{"formula": "initially bare Cu(110), then modified (added Br: 5.6 per nm²)", "case": "recoil ejection of Br from the surface, kick along the outward normal to the Br atom, which has 2 Br-Cu bonds to the surface and is outermost, 0.72 nm² cell at 0 K, one trajectory after a recoil of 3.989 eV", "xc": "r²SCAN molecular dynamics", "upward displacement of the Br atom at 17.16 fs [Å]": 0.51, "upward displacement of the Br atom at 37.75 fs [Å]": 1.05, "upward displacement of the Br atom at 62.96 fs [Å]": 1.58, "upward displacement of the Br atom at 88.48 fs [Å]": 2.02, "upward displacement of the Br atom at 123.79 fs [Å]": 2.54}
{"formula": "monoclinic HfO2(-111), initially bare, with 0.8 HBr per nm² added", "case": "recoil ejection of Br from the surface, kick along the outward normal to the Br atom, which has 3 Br-Hf bonds to the surface and is outermost, 1.31 nm² cell at 0 K, one trajectory after a recoil of 5.594 eV", "xc": "r²SCAN molecular dynamics", "upward displacement of the Br atom at 14.8 fs [Å]": 0.53, "upward displacement of the Br atom at 29.8 fs [Å]": 1.04, "upward displacement of the Br atom at 44.8 fs [Å]": 1.50, "upward displacement of the Br atom at 62.8 fs [Å]": 2.02, "upward displacement of the Br atom at 80.8 fs [Å]": 2.51}